Ga₂CoV (space group P4/mmm) by r2SCAN+SOC -> orbital magnetic moment of cobalt with spins along the a axis 0.035 μ_B, orbital contribution to the Co magnetic moment with spins oriented along the c axis 0.039 μ_B
BiMgF6 (space group R-3) by r2SCAN shifted to the HSE06 gap -> zero-frequency electronic refractive index 1.74, electronic dielectric constant 3.02, real part of the complex refractive index at 589 nm 1.47, static electronic birefringence 0.173, 589 nm birefringence 0.335, direct optical absorption onset E_onset at 1 μm⁻¹ 1.58 eV
GaInZn₃O₆ (space group R3m) by GW (G₀W₀@r2SCAN) -> calculated energy band gap 3.5 eV; vs measured: GaInZn3O6 (amorphous): optical gap 2.95 eV (298 K, nominal target composition, film Zn content differs, Tauc plot)
Pt₆Ni₂Fe (space group Fmmm) by r2SCAN+SOC -> orbital contribution to the Fe magnetic moment with spins oriented along the c axis 0.065 μ_B, orbital contribution to the Ni magnetic moment with spins oriented along the c axis -0.003 μ_B, orbital magnetic moment of iron with spins along the a axis 0.070 μ_B, orbital magnetic moment of nickel with spins along the a axis 0.002 μ_B
Li6FeO6 (space group R-3) by HSE -> size of the largest magnetic moment inside any iron atomic sphere 2.75 μ_B, size of the largest magnetic moment inside any oxygen atomic sphere 0.44 μ_B
Mn₂USi₂ (space group I4/mmm) by r²SCAN -> unscreened Drude plasma energy 1.81 eV, lowest-energy plasmon 16.83 eV, solar absorptance αs (opaque) 47 %, T_lum (film thickness 10 nm) 27 %, average interband contribution to Im(ε) in the 800–2500 nm range 35
MgSe₂O₇ (space group P1̄), at a temperature of 300 K by r²SCAN -> median phonon lifetime (heat-carrying modes) 6.2 ps
Mn4Co3Pt (space group Pmmm) by r2SCAN+SOC -> orbital contribution to the Pt magnetic moment with spins oriented along the c axis 0.038 μ_B
CsOsIrP2 (space group I-4m2), 193Ir Mössbauer spectrum by r²SCAN -> Ir Mössbauer ΔEQ 3.75 mm/s, zz component of the Ir electric-field-gradient tensor in its principal axis system 24.3 ×10²¹ V/m², quadrupole asymmetry parameter for iridium 0.00
VB₂F₈ (space group C2/c) by r2SCAN+SOC -> μ_orb of V (spins ∥ [1 0 0.87]) -0.028 μ_B
Zr2AtBr5 (space group Amm2) by r2SCAN+rVV10 shifted to the HSE06 gap -> real part of the complex refractive index at 589 nm 1.72
SnNS (space group P2₁/c) by r2SCAN+SOC -> intrinsic S at T = 900 K along the principal axis with the second-largest σ -20 uV/K